Hf$_2$GeSiO$_8$ (I$\bar{4}$) / DFT-PBE / lattice parameter along the a axis: 4.815 Å / cell parameter along the c axis: 10.58 Å / ρ: 7.933 g/cm^3 / ⟨d$_{NN}$⟩: 1.793 Å
CsCl-type ErZn / DFT-PBEsol / lattice parameter along the a axis: 3.506 Å / ρ: 8.962 g/cm^3 / ⟨d$_{NN}$⟩: 3.037 Å / minimum first-shell distance around Er: 3.037 Å / longest Er–X distance (X = first-shell neighbor): 3.037 Å; vs experimental value: a = 3.532 Å (CsCl type, 298 K)
MoReS2Se2 (P3m1) / PBE+D3(BJ) / lattice parameter along the a axis: 3.223 Å / cell parameter along the c axis: 24.53 Å / ρ: 7.587 g/cm^3 / ⟨d$_{NN}$⟩: 2.448 Å
NbSn$_3$Se$_8$ (P$\bar{6}$m2) / PBE+D3(BJ) / lattice parameter along the a axis: 3.713 Å / cell parameter along the c axis: 23.49 Å / ρ: 6.399 g/cm^3 / ⟨d$_{NN}$⟩: 2.737 Å
Nb$_3$CN$_2$ (Pmmn), -2% equibiaxial strain in (001) / DFT-PBE / lattice parameter along the a axis: 3.076 Å / b-axis lattice constant: 4.340 Å / cell parameter along the c axis: 9.651 Å / ρ: 8.215 g/cm^3 / ⟨d$_{NN}$⟩: 2.174 Å / minimum first-shell distance around C: 2.171 Å
2H-BaMnO$_3$ (P6$_3$/mmc), pressure: 3 GPa / DFT-PBEsol (remark: not the ground state) / lattice parameter along the a axis: 5.607 Å / cell parameter along the c axis: 4.814 Å / ρ: 6.087 g/cm^3 / ⟨d$_{NN}$⟩: 2.078 Å / minimum first-shell distance around Ba: 2.808 Å / longest Ba–X distance (X = first-shell neighbor): 2.990 Å; vs experimental value: BaMnO3 (BaNiO3 type, P63/mmc) at ambient pressure: a = 5.7, c = 4.8 Å (low-temperature form); BaMnO3 (β, hexagonal, P63/mmc) at ambient pressure: density = 6.11 g/cm³ (X-ray density)
α-cristobalite SiO2 (P41212), +1% uniaxial strain along [001] / DFT-PBEsol / lattice parameter along the a axis: 5.053 Å / cell parameter along the c axis: 7.107 Å / ρ: 2.199 g/cm^3 / ⟨d$_{NN}$⟩: 1.620 Å / minimum first-shell distance around O: 1.620 Å / longest O–X distance (X = first-shell neighbor): 1.620 Å; vs experimental value: unstrained SiO2 (cristobalite, tetragonal, P41212): density = 2.3 g/cm³; unstrained SiO2 (α-cristobalite, P41212): a = 4.969, c = 6.925 Å
TaSiC$_2$ (R3m), -1.6% [1$\bar{1}$00] uniaxial strain / DFT-r2SCAN / lattice parameter along the a axis: 3.168 Å / cell parameter along the c axis: 16.64 Å / ρ: 7.946 g/cm^3 / ⟨d$_{NN}$⟩: 1.949 Å / minimum first-shell distance around Ta: 2.040 Å / longest Ta–X distance (X = first-shell neighbor): 2.177 Å
Hf$_2$Zr$_2$NbC$_3$N$_2$ (Imm2), -1.5% equibiaxial strain in (100) / DFT-r2SCAN / lattice parameter along the a axis: 3.285 Å / b-axis lattice constant: 4.501 Å / cell parameter along the c axis: 15.98 Å / ρ: 9.786 g/cm^3 / ⟨d$_{NN}$⟩: 2.250 Å / minimum first-shell distance around N: 2.251 Å
Ni / DFT-PBE / lattice parameter along the a axis: 3.518 Å / ρ: 8.950 g/cm^3 / ⟨d$_{NN}$⟩: 2.488 Å / minimum nearest-neighbour distance for Ni: 2.488 Å; vs experimental value: a = 3.524 Å (fcc, 298 K, 99.99% Ni), density = 8.902 g/cm³ (99.95% pure)
Pt$_3$NiGeSi$_3$ (Pm) / DFT-r2SCAN / lattice parameter along the a axis: 5.522 Å / b-axis lattice constant: 3.555 Å / cell parameter along the c axis: 5.972 Å / ρ: 11.34 g/cm^3 / ⟨d$_{NN}$⟩: 2.399 Å / conventional unit cell angle β: 90.58 deg
MnNiAs2 (P-3m1), -3.6% biaxial strain in the (0001) plane / DFT-PBE (remark: not the ground state) / lattice parameter along the a axis: 3.445 Å / cell parameter along the c axis: 5.625 Å / ρ: 7.568 g/cm^3 / ⟨d$_{NN}$⟩: 2.422 Å / minimum first-shell distance around Ni: 2.408 Å / longest Ni–X distance (X = first-shell neighbor): 2.813 Å